{"formula": "V_O near the a-SiO2/a-InGaZnO4 interface, model 2", "case": "6.6 Å into the amorphous InGaZnO4 from interface 1, total charge +2, reaction: H in the O vacancy + H on a nearby anion → the vacancy + H2", "xc": "HISS + transition-state theory with a kT/h prefactor", "remark": "one path at one site in one model; the reactants have a lower arrangement; not checked against measurements", "common logarithm of the forward rate coefficient in s⁻¹, with zero-point correction, at 125 °C": -6.3, "common logarithm of the forward rate coefficient in s⁻¹, with zero-point correction, at 400 °C": 1.8}
{"formula": "a Si dangling bond (backed by two Si and one O) near the interface of SiO2 on Si0.75Ge0.25(001) strained to Si", "case": "0.7 Å into the Si0.75Ge0.25 from interface 2, total charge 0, reaction: Si-H → bare Si + H in a nearby bond", "xc": "RPBE + transition-state theory with a kT/h prefactor", "remark": "one path at one site in one model; the same calculation in HSE06 missed its lab check", "common logarithm of the forward rate coefficient in s⁻¹, with zero-point correction, at 125 °C": -19.7, "common logarithm of the forward rate coefficient in s⁻¹, with zero-point correction, at 400 °C": -6.2, "decadic logarithm of the ZPVE-corrected rate constant of the reverse reaction in s⁻¹ at 125 °C": 4.9, "decadic logarithm of the ZPVE-corrected rate constant of the reverse reaction in s⁻¹ at 400 °C": 8.4}
{"formula": "near-interface Si dangling-bond defect backed by one N and two C at nitrided SiO2 on 4H-SiC(11-20)", "case": "0.6 Å into the 4H-SiC from interface 2, total charge 0, reaction: Si• + HF → Si-F + H", "xc": "LC-ωPBE + transition-state theory with a kT/h prefactor", "remark": "one path at one site in one model; not checked against measurements", "common logarithm of the forward rate coefficient in s⁻¹, with zero-point correction, at 125 °C": 5.1, "common logarithm of the forward rate coefficient in s⁻¹, with zero-point correction, at 400 °C": 8.5, "decadic logarithm of the ZPVE-corrected rate constant of the reverse reaction in s⁻¹ at 125 °C": -10.3, "decadic logarithm of the ZPVE-corrected rate constant of the reverse reaction in s⁻¹ at 400 °C": -0.6}
{"formula": "threefold-coordinated Si atom (O_3≡Si•) near the interface of SiO2 on Si(001) (model 2)", "case": "2.6 Å into the amorphous SiO2 from interface 1, total charge 0, reaction: Si• + HF → Si-F + H", "xc": "HISS + transition-state theory with a kT/h prefactor", "remark": "one path at one site in one model; the released atom ends up bonded, not free; may include a change elsewhere in the stack; the reactants have a lower arrangement; not checked against measurements", "common logarithm of the forward rate coefficient in s⁻¹, with zero-point correction, at 125 °C": 7.7, "common logarithm of the forward rate coefficient in s⁻¹, with zero-point correction, at 400 °C": 10.0}